compound  method  remark  result
amorphous B70Ca30 oxynitride with 49% N  r2SCAN  a learned potential made the glass  static dielectric constant 8.83
amorphous Ge50Pb50 oxide  r²SCAN with HSE06's shift  a learned potential made the glass  computed Tauc gap 3.73 eV
Sb-S-Se glass (34 at.% S and 27 at.% Se, balance Sb)  r2SCAN  a learned potential made the glass  static dielectric constant 19.9
Te-Se-Si-Ge glass (35 at.% Se, 15 at.% Si and 10 at.% Ge, balance Te)  r2SCAN  a learned potential made the glass  static dielectric constant 12.1
amorphous Ti91Zr9 oxide  r²SCAN with HSE06's shift  a learned potential made the glass  computed Tauc gap 4.02 eV; refractive index at 633 nm 2.433
amorphous Ge23In11Se66  r2SCAN  a learned potential made the glass  static dielectric constant 10.4
S-Ge-Te glass (35 at.% Ge and 15 at.% Te, balance S)  r²SCAN with HSE06's shift  a learned potential made the glass  refractive index at 1550 nm 2.512
SiYAlON glass (20.8 at.% Si, 12.5 at.% Y, 8.3 at.% Al, 29.2 at.% O and 29.2 at.% N)  r²SCAN+rVV10  a learned potential made the glass  density 3.752 g/cm³; Young's modulus 148 GPa; mean coordination of the cations 4.78; mean bond length 1.995 Å; formation energy -2.30 eV/atom